Calculations on the added Ni atom (originally bonded to 4 Cl) carrying 2 CO on NiCl₂(101̄4) with one added NiCl₂ unit (simulation cell with a 1.44 nm² cross-section parallel to the surface) with r2SCAN+rVV10 yield a Bader partial charge on the nickel atom of 0.89 e, an overall QTAIM (Bader) charge of the ligands of 0.10 e, a displacement of the Ni atom away from the surface of 0.73 Å, a minimum bond length of the Ni atom to the surface of 2.20 Å and a number of unbroken bonds between the Ni atom and the surface of 3.